According to r²SCAN, Alᵢ in Si (in the lowest-energy configuration along its migration path) (remark: a rival form or path lies close; this method missed its lab check) has a relaxation volume (charge +1, Fermi level at the valence band top) of 11.9 Å³ and a relaxation volume (charge +1, Fermi level at the conduction band bottom) of 9.1 Å³.